Calculated properties

Q: What does PBEsol+D3(BJ) give for AgCNO in Pm, #6?
A: The energy relative to the Cmcm order is 28.70 meV/atom.